[PBEsol] In4Al4P5Sb3 (space group #6), neutral antisite phosphorus on the antimony sublattice (next to 1 Al and 3 In), 64-atom supercell, referenced to the pure elements: formation enthalpy = -0.6 eV
[LDA] H8CdC4N6S4 (space group #2), neutral sulfur self-interstitial, 46-atom supercell, referenced to the pure elements (remark: doubtful: it includes the strain energy of another functional's geometry): formation enthalpy = 0.7 eV
[r²SCAN] RbBeI3 (space group C2/m), neutral I vacancy (3-fold site), 30-atom cell, from the pure elements: formation enthalpy = 3.0 eV
[r²SCAN] Rh6In3B2Sn2 (space group #189), neutral antisite indium on the tin sublattice, 26-atom supercell, referenced to the pure elements: formation enthalpy = 0.2 eV
[r²SCAN+SOC] ScHfSb (space group #129), neutral argon interstitial, 24-atom supercell, referenced to the pure elements: formation enthalpy = 5.4 eV
[LDA] Ga6PAs4Sb (space group #8), neutral gallium self-interstitial, 36-atom supercell, referenced to the pure elements (remark: doubtful: it includes the strain energy of another functional's geometry): formation enthalpy = 1.8 eV
[r²SCAN+D3(BJ)-ATM] Y2Ir3Ga (space group #166), neutral yttrium vacancy, 24-atom supercell, referenced to the pure elements: formation enthalpy = 3.1 eV
[rVV10] CaSnBr4 (space group C2/m), neutral O interstitial, 36-atom cell, from the pure elements: formation enthalpy = -0.1 eV
[LDA] Si4C3Ge (space group Pmc21), neutral Ge vacancy, 32-atom cell, from the pure elements (remark: doubtful: it includes the strain energy of another functional's geometry): formation enthalpy = 3.2 eV
[r²SCAN-L] Y5PdAl4 (space group #123), neutral antisite yttrium on the aluminum sublattice (8-fold site), 40-atom supercell, referenced to the pure elements (remark: doubtful: it includes the strain energy of another functional's geometry): formation enthalpy = 1.6 eV
[MACE-MPA-0 (machine-learned potential)] YSc2Al (space group #123), neutral antisite aluminum on the yttrium sublattice, 32-atom supercell, referenced to the pure elements: formation enthalpy = -0.3 eV
[PET-OMat-S+D3(BJ) (machine-learned potential)] ZnTe (space group #166), neutral zinc vacancy, 28-site supercell, μ_Te at the Te-rich limit: formation enthalpy = 0.8 eV
[HSE06] ScBiSe (space group #129), neutral hydrogen interstitial, 24-atom supercell, referenced to the pure elements (remark: doubtful: it includes the strain energy of another functional's geometry): formation enthalpy = 0.3 eV
[r²SCAN] BaGa3Al4 (space group #123), neutral gallium vacancy (5-fold site), 32-atom supercell, referenced to the pure elements (remark: doubtful): formation enthalpy = 1.6 eV
[PET-OMat-S (machine-learned potential)] TaVMn2Ir2Al2 (space group #115), neutral antisite vanadium on the manganese sublattice, 32-atom supercell, referenced to the pure elements: formation enthalpy = 0.6 eV
[optB88-vdW] NbCoNiAl (space group #216), neutral niobium vacancy, 32-atom supercell, referenced to the pure elements (remark: doubtful: it includes the strain energy of another functional's geometry): formation enthalpy = 0.5 eV
[optB88-vdW] Zr3Co4Ge2Si2 (space group #71), neutral zirconium vacancy (12-fold site), 33-atom supercell, referenced to the pure elements (remark: doubtful: it includes the strain energy of another functional's geometry): formation enthalpy = 3.9 eV
[MACE-MPA-0 (machine-learned potential)] TlCdCrCl6 (space group #149), neutral chlorine self-interstitial, 27-atom supercell, referenced to the pure elements (remark: doubtful: the cell, or its vacuum, may be too small for this result): formation enthalpy = 0.1 eV
[PBEsol] Nb3V (space group #225), neutral niobium vacancy (next to 4 Nb and 4 V), 32-site supercell, μ_V at the V-rich limit: formation enthalpy = 2.9 eV
[r²SCAN] Sr2MgZnBi4 (space group #5), neutral antisite zinc on the magnesium sublattice, 32-atom supercell, referenced to the pure elements: formation enthalpy = 0.9 eV
[r²SCAN+D3(BJ)] AgInGa2 (space group #123), neutral antisite gallium on the silver sublattice, 32-atom supercell, referenced to the pure elements: formation enthalpy = 0.1 eV
[PBEsol] TaRh (space group #129), neutral tantalum vacancy, 32-site supercell, μ_Rh at the Rh-rich limit: formation enthalpy = 2.7 eV
[PBEsol] CsRbAg2HfSe4 (space group #3), neutral rubidium vacancy, 36-atom supercell, referenced to the pure elements: formation enthalpy = 2.9 eV
[rVV10] In3GaSe4 (space group #160), neutral gallium vacancy, 32-atom supercell, referenced to the pure elements (remark: doubtful): formation enthalpy = 2.2 eV